{"compound": "MgCa₃As₂N₆", "space_group": "P1", "method": "HSE06", "remark": "doubtful: it includes the strain energy of another functional's geometry", "ΔE_mix vs. Cmc21 Mg₂AsN₃ and Cmc21 Ca₂AsN₃ [meV per atom]": 20.19}
{"compound": "CaMg3As2N6", "space_group": "P1", "method": "r2SCAN+D4", "remark": "doubtful: it includes the strain energy of another functional's geometry", "ΔE_mix vs. Cmc21 Mg₂AsN₃ and Cmc21 Ca₂AsN₃ [meV per atom]": 15.84}